DFT results

Formula  Space group  System  Theory  Remark  Result
Cd7S2Se2Te3  C2/m, monoclinic  -  DFT-r2SCAN  -  electronic density of states near the Fermi level (within about 0.4 eV) 0.180 states/eV per atom
Co2S2SeSn  C2/m, monoclinic  -  AM05  -  electronic density of states near the Fermi level (within about 0.4 eV) 0.656 states/eV per atom
CdCu2SnTe4  Aem2, orthorhombic  -  DFT-PBEsol  doubtful: it relaxed to a cell whose proportions differ from the given one's by over 8%  electronic density of states near the Fermi level (within about 0.4 eV) 0.334 states/eV per atom; Voigt–Reuss–Hill shear modulus 14.90 GPa; E_VRH 40.57 GPa; ω_max(Γ) of the simulation cell 190.6 1/cm; ΔE vs. I-42m order 46.23 meV/atom; ν_VRH 0.361
AgAuIn6Ni4  P2/m, monoclinic  -  BEEF-vdW  -  electronic density of states near the Fermi level (within about 0.4 eV) 0.505 states/eV per atom
TaRuCu3Pt  R3m  -  MS-PBEl  -  electronic density of states near the Fermi level (within about 0.4 eV) 0.818 states/eV per atom
Ba2FeO5  I4mm, tetragonal  parallel (FM) spin order  SCAN+rVV10  doubtful: the average over energy may be far from the value at the Fermi level itself, and can even change the other way  electronic density of states near the Fermi level (within about 0.4 eV) 0.529 states/eV per atom
Co8Fe2Nb  C2/m, monoclinic  -  DFT-r2SCAN  -  electronic density of states near the Fermi level (within about 0.4 eV) 0.829 states/eV per atom; spin polarization near the Fermi level -46.87 %; maximum spin magnetic moment on a single atom 2.790 μ_B
HfW4Si3C8  P3m1  -1.5% biaxial strain in the (0001) plane  DFT-PBEsol  -  electronic density of states near the Fermi level (within about 0.4 eV) 0.423 states/eV per atom; E_strained − E_unstrained 6.975 meV/atom; mean in-plane stress (negative in compression) -6.325 GPa
Sc3IrGaAl2SnGe  Ima2  -  DFT-PBEsol  -  electronic density of states near the Fermi level (within about 0.4 eV) 0.336 states/eV per atom
ZrNbPd12Sb2  I4/mmm  +1.6% uniaxial strain along [100]  DFT-r2SCAN  -  electronic density of states near the Fermi level (within about 0.4 eV) 0.459 states/eV per atom; E_strained − E_unstrained 1.463 meV/atom; uniaxial stress (tension positive) 1.913 GPa
Mo4S6Se4Sn  P3m1, trigonal  at 0.5 GPa  rev-vdW-DF2  -  electronic density of states near the Fermi level (within about 0.4 eV) 0.519 states/eV per atom
ordered Hf0.5Zr0.5C  P-3m1, trigonal  -  SOGGA  -  electronic density of states near the Fermi level (within about 0.4 eV) 0.172 states/eV per atom; ΔE vs. P63/mmc order 5.559 meV/atom
HfMoN6Zr4  Pm, monoclinic  uniaxial [001] strain of +2.4%, laterally clamped  r2SCAN+rVV10  -  electronic density of states near the Fermi level (within about 0.4 eV) 0.317 states/eV per atom; E_strained − E_unstrained 8.878 meV/atom; uniaxial stress (tension positive) 10.07 GPa
Ni7PtSn8  P-3m1, trigonal  uniaxially strained by -2.25% along [1-100]  DFT-HSE06  -  electronic density of states near the Fermi level (within about 0.4 eV) 0.342 states/eV per atom; E_strained − E_unstrained 3.009 meV/atom; uniaxial stress (tension positive) -2.540 GPa
ordered PtS0.2Se1.6Te0.2  P3m1, trigonal  -  DFT-r2SCAN  doubtful  electronic density of states near the Fermi level (within about 0.4 eV) 0.265 states/eV per atom
CFe2NiZn  P4/mmm, tetragonal  parallel (FM) spin order  DFT-PBEsol  -  electronic density of states near the Fermi level (within about 0.4 eV) 0.837 states/eV per atom; spin polarization near the Fermi level -41.88 %; maximum spin magnetic moment on a single atom 1.348 μ_B